Simulation summary

At the r2SCAN+D4 level, trigonal Te₂Se in P3m1 shows a bulk modulus of 26 GPa.

At the r2SCAN+rVV10 level, monoclinic ScSiTe₃ in P2₁/m shows a volume of 28.9 Å³ per atom.